Calculated properties

Q: What does DFT-r2SCAN give for Na₇Pd₄As [P3m1, #156] (spin-restricted)?
A: The calculated density is 3.68 g/cm^3, the cohesive energy is 2.43 eV per atom and the density of states at the Fermi energy is 0.506 per eV per atom.

Q: What does DFT-r2SCAN give for chalcopyrite AgGaTe₂?
A: The calculated density is 5.85 g/cm^3, the formation energy ΔEcp relative to the most competing phases is -40 meV atom⁻¹ and the cohesive energy is 2.90 eV per atom.
In the lab, it shows a density of 5.96 g/cm³ (chalcopyrite) and a cohesive energy of 2.81 eV per atom (mass spectrometry).